DFT results

Task: estimate the r2SCAN+rVV10 result for monoclinic Zn3AgKS2O2 (Cm) (remark: doubtful: the cell and its end members may not have kept one structure).
Answer: mixing enthalpy with respect to Cm KAgZn3O4 and Cm KAgZn3S4 63.58 meV atom⁻¹